{"compound": "ordered W₀.₅Mo₀.₅N", "space_group": "P3m1, no. 156", "method": "revPBE", "remark": "doubtful", "average Fermi velocity [10⁵ m/s]": 3.491}
{"compound": "ordered MnSe₀.₅Te₀.₅", "space_group": "P6̄m2, no. 187", "method": "AM05", "average Fermi velocity [10⁵ m/s]": 3.275, "largest on-site spin moment [μ_B]": 3.773}
{"compound": "ZnPb₂Pd", "space_group": "Pmm2, no. 25", "method": "r2SCAN", "remark": "doubtful", "average Fermi velocity [10⁵ m/s]": 8.726}
{"compound": "CdPbTe₂", "space_group": "P4/mmm, no. 123", "method": "PBE", "average Fermi velocity [10⁵ m/s]": 5.449}